DFT results

Calculations on TaW4Ru3 [Cmmm] (on the lattice of TaW4Mo3) with PW91 yield a DOS within ~0.2 eV of E<sub>F</sub> of 1.284 states/eV per atom.

Calculations on AlAg [Cmmm] (P = 2.5 GPa) with r2SCAN+D3(BJ) yield a DOS within ~0.2 eV of E<sub>F</sub> of 0.243 states/eV per atom and a mean Fermi velocity ⟨v<sub>F</sub>⟩ of 10.80 10⁵ m/s.